DFT results

When cinnabar-type HgSe (P3221) (+2.25% biaxial strain in the (0001) plane) is calculated with PBE+D3(BJ), the lowest optical phonon at the zone centre (negative if imaginary) is 28.81 cm⁻¹.
When gamma-triphosphorus pentanitride is calculated with PBEsol, the lowest optical phonon at the zone centre (negative if imaginary) is 250.0 cm⁻¹, the mean electronic relative permittivity is 5.317 and the long-wavelength refractive index (mean over directions) is 2.306.
When Sr2AuP (No. 63) is calculated with PET-MAD-S 1.6 (machine-learned potential), the lowest optical phonon at the zone centre (negative if imaginary) is -28.13 cm⁻¹.
We ran PBE on BaSr2MgSn2O8 (No. 164) and found that its lowest optical phonon at the zone centre (negative if imaginary) is -139.4 cm⁻¹.
We ran PBE on ScCuS2 (No. 156) and found that its lowest optical phonon at the zone centre (negative if imaginary) is 95.10 cm⁻¹, its mean electronic relative permittivity is 10.44 and its long-wavelength refractive index (mean over directions) is 3.230.
When GaAlNP (P3m1) (-3% uniaxial strain along [11-20]) is calculated with MACE-MPA-0+D3(BJ) (machine-learned potential), the lowest optical phonon at the zone centre (negative if imaginary) is 114.6 cm⁻¹.
We ran PBEsol on GeSiO4 (P21) (-0.5% biaxial strain in the (001) plane) and found that its lowest optical phonon at the zone centre (negative if imaginary) is 63.34 cm⁻¹.
When YBaCuRuO5 (No. 99) is calculated with MACE-MPA-0 (machine-learned potential), the lowest optical phonon at the zone centre (negative if imaginary) is 68.21 cm⁻¹.
We ran EAM (force field) on TiMoCoNi (No. 216) and found that its lowest optical phonon at the zone centre (negative if imaginary) is 187.3 cm⁻¹.
When In2Ga2Se3Te (Fmm2) is calculated with PET-OMat-S (machine-learned potential), the lowest optical phonon at the zone centre (negative if imaginary) is -35.30 cm⁻¹.
When a two-dimensional (2D) nanosheet of germanium monosulfide is calculated with optB88-vdW (remark: doubtful: it relaxed to a cell whose proportions differ from the given one's by over 8%), the lowest optical phonon at the zone centre (negative if imaginary) is 89.15 cm⁻¹.
We ran PET-OMat-S (machine-learned potential) on ordered Cd0.8Hg0.2Se (No. 160) and found that its lowest optical phonon at the zone centre (negative if imaginary) is 20.12 cm⁻¹.
When Cr2MoN3 (No. 164) is calculated with SevenNet-0 (machine-learned potential), the lowest optical phonon at the zone centre (negative if imaginary) is -38.24 cm⁻¹.
We ran SevenNet-l3i5 (machine-learned potential) on MoHfCN (No. 160) and found that its lowest optical phonon at the zone centre (negative if imaginary) is 121.8 cm⁻¹.
When Mg2MnVO6 (P4/mmm) is calculated with PET-OMat-S (machine-learned potential), the lowest optical phonon at the zone centre (negative if imaginary) is -240.0 cm⁻¹.
When ordered Hg0.5Zn0.5Se (No. 160) ((0001) plane strained biaxially by +1%) is calculated with PET-OMat-S (machine-learned potential), the lowest optical phonon at the zone centre (negative if imaginary) is 34.26 cm⁻¹.